Computed values

## Sr-doped, O-deficient tetragonal Hf₀.₅Zr₀.₅O₂ (P42/nmc) with Sr on 3.12% of cation sites and compensating vacancies on 1.56% of O sites, coherent with the (001) plane of the polar phase at -3% biaxial strain, in its own most stable orientation, one SQS supercell (Zr₁₆Hf₁₅SrO₆₃)
r2SCAN+rVV10 results
mean bond length at Hf sites: 2.115 Å